First-principles data

compound; case; method; remark; result
dissociation of adsorbed N2H4 into 2 NH2* on Ru(10-15) precovered with 1.8 EtCp nm⁻²; 1.69 nm² cell; optB88-vdW//rev-vdW-DF2; not checked against measurements; reaction energy (each species adsorbed separately) -2.61 eV
otherwise hydrogen-terminated Si(110) surface; "reaction SnH3* + H* → SnH2* + H2(g) (elimination from an adsorbed fragment; the group's H leaves with the other site's H) at two bonded surface atoms (Si-SnH3 and Si-H), 1.25 nm² cell"; r2SCAN+rVV10; "not checked against measurements; the path's product lies well above the lowest"; "reaction energy (to the separated products) 1.98 eV; reaction energy (to the adsorbed products, before desorption) 1.87 eV; desorption energy of the gaseous product 0.11 eV"
reaction Rh(MeCp)(chd)* + H* → Rh(chd)* + MeCpH* on Rh(100); MeCpH: 1-methylcyclopentadiene, chd: 1,3-cyclohexadiene; rev-vdW-DF2; "this method puts whole depositions too far uphill; an adsorbed state has a lower form, perhaps behind a barrier"; reaction energy (each species adsorbed separately) -2.19 eV
TiO2 with an amorphous structure; reaction Ti-O + HBr → Ti-Br + H-O of one molecule with one Ti-O bond, mean over 2 typical bonds; PBE0-D3(BJ) on r2SCAN+rVV10 geometries; "the same calculation in r2SCAN+rVV10 missed its lab check on reaction energies; a learned potential made the glass; the search is unsure in glasses with a metal; many such bonds gave no path; at some sites the attacked bond doesn't fully break"; reaction energy (from the free gas and the empty glass, negative if favourable) 1.51 eV
the reaction C2H5* → CH3CH* + H* on Hf/N-terminated HfN(100); -; r2SCAN+rVV10//rev-vdW-DF2; not checked against measurements; reaction energy (each species adsorbed separately) 0.65 eV
Ge(111):H (1 H per top Ge); etch step (*Ge)GeCl3 → *GeCl + GeCl2(g) (GeCl2 leaving), 1.25 nm² cell; RPBE//r2SCAN+rVV10; r2SCAN+rVV10 missed its lab check on desorption; "reaction energy (to the separated products) 0.18 eV; desorption energy of the gaseous product -0.06 eV"
the reaction AlH2(CH3)* → AlH(CH3)* + H* on Al/Cu-terminated η2-CuAl(001) (axes b < c < a); -; r2SCAN+rVV10//rev-vdW-DF2; this method puts whole depositions too far uphill; reaction energy (each species adsorbed separately) 0.34 eV
the reaction CH3CCH* → CH3CC* + H* on Al/Ni-terminated NiAl(110) precovered with 5.3 Al(CH3) per nm²; 0.94 nm² cell; r2SCAN+rVV10//rev-vdW-DF2; not checked against measurements; reaction energy (each species adsorbed separately) 0.31 eV
the reaction Al(CH3CH(CH2)CH3)3Br* + ZrBr3* → Al(CH3CH(CH2)CH3)2Br* + Zr(CH3CH(CH2)CH3)Br3* on Al-terminated D023-ZrAl3(110); -; optB88-vdW//rev-vdW-DF2; this method puts whole depositions too far uphill; reaction energy (each species adsorbed separately) -0.73 eV
the reaction Cu(vtms)* → Cu* + vtms* on Cu(111); vtms: vinyltrimethylsilane, SiC5H12; rev-vdW-DF2; this method puts whole depositions too far uphill; reaction energy (each species adsorbed separately) 0.73 eV
CH2N(ads) → HCN(ads) + H(ads) on Ti5Si3(0001) with mixed Si/Ti termination; -; optB88-vdW//rev-vdW-DF2; "not checked against measurements; the program warned about an electronic state"; reaction energy (each species adsorbed separately) -1.59 eV
BPSG with an atomic ratio B:P:Si = 3:2:14 (modeled as Si28B6P4O75); reaction P-O + HCl → P-Cl + H-O of one molecule with one P-O bond, at one 1.56 Å bond picked as typical, with the attacked P bonded to 4 O, and the leaving O to 1 P and 1 Si at an angle of 147° to the bond; r2SCAN+rVV10; "this method missed its lab check on reaction energies; the glass is a bond-switching model"; reaction energy (from the free gas and the empty glass, negative if favourable) 0.41 eV